Simulation summary

FeB-type zirconium monosilicide, (110) surface plane, film 9.9 angstroms in thickness by r2SCAN -> surface energy σ 1.87 J/m2